Calculated properties

Compound & Space group & Case & Theory & Remark & Result \\
\hline
calcium cadmium arsenide (Ca4CdAs) & P4/mmm, tetragonal & - & BEEF-vdW & - & density of states within about 0.2 eV of the Fermi energy 0.486 states/eV per atom \\
Ga4N2PAs & P3m1, trigonal & - & DFT (r2SCAN) & - & density of states within about 0.2 eV of the Fermi energy 0.064 states/eV per atom \\
TaMoSe2Te2 & P3m1, trigonal & +1.6% (0001) biaxial strain, out-of-plane dimension fixed & hybrid DFT (HSE06) & - & density of states within about 0.2 eV of the Fermi energy 0.385 states/eV per atom \\
PbSi3Ge4 & R3m, rhombohedral & - & mBEEF & - & density of states within about 0.2 eV of the Fermi energy 0.107 states/eV per atom \\
intermetallic YCu4Zn2 & I4/mmm, tetragonal & +0.75% (001) biaxial strain & DFT-PBEsol & - & density of states within about 0.2 eV of the Fermi energy 0.462 states/eV per atom; ΔE vs. the undeformed cell 1.189 meV/atom; average in-plane normal stress (+ tensile, − compressive) 1.761 GPa \\
nickel germanide & P213, cubic & - & hybrid DFT (HSE06) & - & density of states within about 0.2 eV of the Fermi energy 0.244 states/eV per atom \\
silver tin antimonide (Ag4SnSb) & C2/m, monoclinic & - & OFR2 & doubtful: the cells may differ in a second way, such as a distortion that only some of them made, so their differences needn't come from the stated change & density of states within about 0.2 eV of the Fermi energy 0.254 states/eV per atom \\
intermetallic LaNi3Cu2 & P6/mmm, hexagonal & -2.4% (0001) biaxial strain & hybrid DFT (HSE06) & - & density of states within about 0.2 eV of the Fermi energy 0.314 states/eV per atom; ΔE vs. the undeformed cell 14.01 meV/atom; average in-plane normal stress (+ tensile, − compressive) -6.735 GPa \\
sodium dysprosium sulfide (NaDyS2) & R-3m, rhombohedral & - & hybrid DFT (HSE06) & - & density of states within about 0.2 eV of the Fermi energy 0.677 states/eV per atom; spin polarization ratio near the Fermi energy -100 %; max. atomic spin moment m_s 4.910 μ_B \\
Y3Sb2Te & P-3m1 & - & DFT (r2SCAN) & - & density of states within about 0.2 eV of the Fermi energy 0.294 states/eV per atom; G_H 39.03 GPa; Young's modulus (Voigt–Reuss–Hill average) 97.04 GPa; c11 112.9 GPa; c12 32.58 GPa; c13 44.70 GPa \\
W2TiSiC4 & P3m1, trigonal & - & BEEF-vdW & - & density of states within about 0.2 eV of the Fermi energy 0.489 states/eV per atom \\
calcium platinum silicide (CaPtSi) & P4/nmm, tetragonal & - & DFT (LDA) & - & density of states within about 0.2 eV of the Fermi energy 0.558 states/eV per atom \\